{"formula": "Co₃PdAg₅Sn₃", "sg": "P3m1, trigonal", "xc": "MACE-MPA-0 (machine-learned potential)", "remark": "doubtful: the cell and its end members may not have kept one structure", "mixing enthalpy with respect to P3m1 Co₄Ag₅Sn₃ and P3m1 Pd₄Ag₅Sn₃ [meV atom⁻¹]": 17.66}